At the r²SCAN+rVV10 level, Ta2NiO4Se2 (Pm) (remark: the magnetic order is undecided) shows a net magnetization of 0.05 μB/atom.

At the r²SCAN+rVV10 level, Sn2Nb2O5 (#71) shows a net magnetization of 0.00 μB/atom.